Computed values

Calculations on Hg substituting for In (10-fold site) in In3 Zn2 (space group P6₃/mmc, #194) (1 in 18) with mBEEF (remark: doubtful: it includes the strain energy of another functional's geometry) yield a substitution energy E_sub of 0.18 eV. With r²SCAN, we obtain for Zn substituting for Co (4-fold site) in YCo2P2 (space group P4/nmm) (1 in 16) a substitution energy E_sub of 0.88 eV. With HSE06+D3(BJ), we obtain for Cl substituting for Se (site 4 of 4) in Pt3 S1 Se4 Te1 (space group P3m1, #156) (1 in 16) (remark: doubtful: it relaxed to a cell whose proportions differ from the given one's by over 8%) a substitution energy E_sub of 0.89 eV. With r2SCAN+D3(BJ)+SOC, we obtain for Na substituting for Rb in Br4 Cs3 Rb1 (space group I4/mmm, #139) (1 in 5) a substitution energy E_sub of 0.86 eV. With r2SCAN+rVV10, we obtain for Co substituting for Ni in Mn1 Ni1 Zn6 (space group P4/mmm, #123) (1 in 4) (remark: doubtful: it includes the strain energy of another functional's geometry) a substitution energy E_sub of 0.49 eV. Calculations on Sb substituting for Sn (site 1 of 7) in Cd1 O8 Sn7 (space group P4mm, #99) (1 in 14) with BEEF-vdW (remark: doubtful: it includes the strain energy of another functional's geometry) yield a substitution energy E_sub of 1.02 eV. With LDA, we obtain for Si substituting for Ga (site 1 of 2) in Al1 As3 Ga2 (space group C222₁, #20) (1 in 8) (remark: doubtful: it includes the strain energy of another functional's geometry) a substitution energy E_sub of 1.28 eV. Calculations on Br substituting for O (4-fold site) in MgSiO₃ perovskite (1 in 24) with SevenNet-0+D3(BJ) (machine-learned potential) yield a substitution energy E_sub of 8.56 eV. With PBEsol, we obtain for Zn substituting for Ga (next to 3 As and 1 Sb) in As2 Ga1 In2 Sb1 (space group P1, #1) (1 in 6) a substitution energy E_sub of 0.42 eV. With MACE-MPA-0 (machine-learned potential), we obtain for Li substituting for Pb (site 1 of 2) in Cd1 Pb1 Se2 (space group C2/m, #12) (1 in 12) a substitution energy E_sub of -0.74 eV. Calculations on Ni substituting for Cu in Cu2 Mg1 Se4 Si1 (space group Pmn2₁, #31) (1 in 8) with r2SCAN+rVV10 (remark: doubtful: it includes the strain energy of another functional's geometry) yield a substitution energy E_sub of 0.58 eV. Calculations on B substituting for C in Al1 C1 Sc2 Zr1 (space group P4/mmm, #123) (1 in 6) with PBEsol yield a substitution energy E_sub of 1.38 eV. With r2SCAN+rVV10, we obtain for Al substituting for Ti in S2 Se6 Sn3 Ti1 (space group P3m1, #156) (1 in 4) a substitution energy E_sub of 1.96 eV. With PBEsol, we obtain for Cd substituting for Ag (next to 3 La and 6 Mg) in Ag1 La1 Mg1 (space group P31m, #157) (1 in 9) a substitution energy E_sub of 0.07 eV. Calculations on Pt substituting for Ag in Ag1 Ge1 O5 Ta1 (space group C2/c, #15) (1 in 4) with SevenNet-0 (machine-learned potential) yield a substitution energy E_sub of 2.48 eV. Calculations on Sb substituting for Ge (site 3 of 5) in C1 Ge5 Si2 (space group Pm, #6) (1 in 20) with BEEF-vdW (remark: doubtful: it includes the strain energy of another functional's geometry) yield a substitution energy E_sub of 0.26 eV. With r²SCAN, we obtain for F substituting for O (site 1 of 3) in Co1 O6 Re1 Sr2 (space group P2₁/c, #14) (1 in 24) (remark: not the ground state; doubtful) a substitution energy E_sub of -0.68 eV. With r2SCAN+SOC, we obtain for In substituting for Si in Al1 Co2 Si2 (space group P3̄m1, #164) (1 in 18) (remark: doubtful: it includes the strain energy of another functional's geometry) a substitution energy E_sub of 1.84 eV. Calculations on Pb substituting for As (8-fold site) in As3 P1 Ta2 (space group C2/m, #12) (1 in 18) with r²SCAN yield a substitution energy E_sub of 2.39 eV. With r²SCAN, we obtain for Hg substituting for Zn (site 2 of 2) in Zr4NiZn3 (space group P4/mmm) (1 in 12) a substitution energy E_sub of 0.46 eV. Calculations on Hg substituting for In in Br6 In1 Tl2 Y1 (space group R3, #146) (1 in 4) with PBEsol yield a substitution energy E_sub of 1.27 eV. With r2SCAN+rVV10, we obtain for Ga substituting for Fe in LiLa2FeO6 (space group R-3) (1 in 4) (remark: not the ground state) a substitution energy E_sub of 2.52 eV. Calculations on N substituting for C (next to 6 Zr) in C2 Hf1 Zr3 (space group P3̄m1, #164) (1 in 12) with PET-OMAD-S (machine-learned potential) yield a substitution energy E_sub of -2.25 eV. Calculations on Ge substituting for C in C6 Mn23 (space group Fm3̄m, #225) (1 in 6) with PBEsol (remark: doubtful) yield a substitution energy E_sub of 2.64 eV. With PBEsol, we obtain for Pb substituting for Sn in Ni5 Pt1 Sn2 (space group I4/mmm, #139) (1 in 8) a substitution energy E_sub of 1.37 eV. With r²SCAN, we obtain for P substituting for Se in a sheet of Se2 Te1 (1 in 24) (remark: doubtful: it includes the strain energy of another functional's geometry) a substitution energy E_sub of 0.92 eV. With HSE06, we obtain for S substituting for O (next to 2 Ir) in Ca2 Ir2 O7 (space group I4₁/amd, #141) (1 in 28) a substitution energy E_sub of 2.46 eV. Calculations on Hf substituting for Zr in Te3 Zr1 (space group P2₁/m, #11) (1 in 8) with optB88-vdW (remark: doubtful: it includes the strain energy of another functional's geometry) yield a substitution energy E_sub of 0.44 eV. With r²SCAN, we obtain for C substituting for N in Ga2 N1 V3 (space group P4₁32, #213) (1 in 4) a substitution energy E_sub of 1.21 eV. With MACE-MPA-0 (machine-learned potential), we obtain for Pb substituting for Ag in Ag1 Al1 Hg2 S4 (space group I4̄2m, #121) (1 in 5) a substitution energy E_sub of 0.22 eV. Calculations on Sb substituting for Sn in Ag3 In4 Sn1 (space group P3m1, #156) (1 in 4) with r²SCAN (remark: doubtful: the cells may differ in a second way, such as a distortion that only some of them made, so their differences needn't come from the stated change) yield a substitution energy E_sub of 0.01 eV. With PET-MAD-S 1.6 (machine-learned potential), we obtain for Pd substituting for Ru in Al5 Ru1 (space group I4/mcm, #140) (1 in 8) a substitution energy E_sub of -0.16 eV.